Calculated properties

## Co₂P₂O₇ (P2₁/c, monoclinic)
r2SCAN meta-GGA results
remark: not the ground state
net magnetic moment: 0.5 μB per atom

## Tl2ReCl2Br4 (C2/m), (001) surface, 11.8 Å film
HLE16 results
remark: not the ground state
net magnetic moment: 0.3 μB per atom

## Fe2CoNi3 (Cmmm), (010) surface, 10.4 Å film
WC results
net magnetic moment: 1.6 μB per atom

## ReMo₄S₉Te (Cm, monoclinic), 2D sheet, 2 layers
DFT-LDA results
net magnetic moment: 0.0 μB per atom

## NiFeHfSi₂ (I4̄m2, tetragonal), (100) face, 5.5 Å film
r2SCAN meta-GGA results
net magnetic moment: 0.5 μB per atom

## CrIr2Zn (P4/mmm), (110) surface, 5.8 Å film
DFT (PBEsol) results
remark: doubtful
net magnetic moment: 0.2 μB per atom

## Co2Si (Pnma)
r2SCAN meta-GGA results
net magnetic moment: 0.5 μB per atom

## Fe₂RuBa₃O₉ (P3̄m1, trigonal)
r2SCAN meta-GGA results
net magnetic moment: 0.8 μB per atom

## TiCeGe (P4/nmm, tetragonal), (100) face, 10.0 Å film
DFT-LDA results
net magnetic moment: 0.0 μB per atom

## AlVO₃ (P2₁/m, monoclinic), (010) face, 12.2 Å film
DFT (PBEsol) results
remark: not the ground state; doubtful: the cell isn't fully relaxed
net magnetic moment: 0.3 μB per atom

## Ga₂MnO₄ (C2/m, monoclinic), (110) face, 14.3 Å film
r2SCAN+rVV10 results
remark: not the ground state
net magnetic moment: 0.7 μB per atom

## CuB₂C₈N₈ (C2/m, monoclinic), 2D sheet, 1 layer
HSEsol results
net magnetic moment: 0.1 μB per atom

## MnTiSb (Pnma, orthorhombic)
DFT-LDA results
remark: doubtful
net magnetic moment: 0.7 μB per atom

## Co₅Rh₂ (R3̄m, rhombohedral), (112̄0) face, 6.4 Å film
DFT (PBEsol) results
net magnetic moment: 1.4 μB per atom

## Co₃FeSc₄ (I4/mmm, tetragonal), (100) face, 10.8 Å film
DFT (PBEsol) results
net magnetic moment: 0.2 μB per atom

## Ti2Pt3Zn (C2/m)
HSE06 hybrid DFT results
net magnetic moment: 0.1 μB per atom